Calculated properties

| crystal | case | theory | remark | result |
|---|---|---|---|---|
| oxidation of the Ge–Si bond in the SiGe cluster model Ge(OH)F₂-SiH₃ by H₂O₂ in aqueous solution | 3 extra explicit H2O, [etchant] = 1 M, multistep oxidation pathway | ωB97M-V/C-PCM//B3LYP-D4 | this method missed its lab check; probably too high, as this functional overestimates saddles with a long O-O bond | Gibbs energy of the fifth transition state relative to the separated reactants (Ge-O forms, O-O breaks and 3 H transfers, 25 °C) 38.7 kJ/mol |
| the aqueous cleavage of the Si-N bond of SiF2-NH in the ring SiF2NH(SiH2NH)3 (a cluster model of silicon nitride) by water (helped by H3PO4) | 3 further explicit waters, etchant at 1 mol/L, associative path | ωB97M-V/SMD//B3LYP-D4 | this method missed its lab check; in ωB97M-V/SMD it lies below a neighboring minimum, so is no barrier from that side | Gibbs free energy change from the isolated reactants to the fifth transition state, which involves 2 hydrogen transfers, at 25 °C -18.7 kJ/mol; Gibbs energy of the sixth transition state relative to the separated reactants (3 H transfers, 25 °C) 8.7 kJ/mol |